[r2SCAN+rVV10] glassy Si₀.₈₅Mg₀.₁₅O₀.₇₄N₀.₇₄ (remark: a learned potential made the glass): minimum thermal conductivity κ_min at 300 K from the Cahill model = 1.4 W/(m·K), Cahill–Pohl κ_min(T → ∞) = 1.9 W/(m·K), P-wave velocity VP = 8.25 km s⁻¹, transverse sound velocity vt = 4.77 km s⁻¹
[r2SCAN+rVV10] amorphous Zr32Ta27Al26Hf15 oxide (remark: a learned potential made the glass): minimum thermal conductivity κ_min at 300 K from the Cahill model = 0.98 W/(m·K), Cahill–Pohl κ_min(T → ∞) = 1.1 W/(m·K), P-wave velocity VP = 5.08 km s⁻¹, transverse sound velocity vt = 2.74 km s⁻¹
[r2SCAN+rVV10] glassy In₂O₃–Ga₂O₃–ZnO (62.8 mol% In₂O₃, 14.2 mol% Ga₂O₃, 23 mol% ZnO) (remark: a learned potential made the glass): minimum thermal conductivity κ_min at 300 K from the Cahill model = 0.93 W/(m·K), Cahill–Pohl κ_min(T → ∞) = 1.0 W/(m·K), P-wave velocity VP = 5.11 km s⁻¹, transverse sound velocity vt = 2.54 km s⁻¹
[r2SCAN+rVV10] glassy (La₂O₃)₀.₄₄₉(Al₂O₃)₀.₂₄₆(SrO)₀.₃₀₅ (remark: a learned potential made the glass): minimum thermal conductivity κ_min at 300 K from the Cahill model = 0.77 W/(m·K), Cahill–Pohl κ_min(T → ∞) = 0.83 W/(m·K), P-wave velocity VP = 4.72 km s⁻¹, transverse sound velocity vt = 2.37 km s⁻¹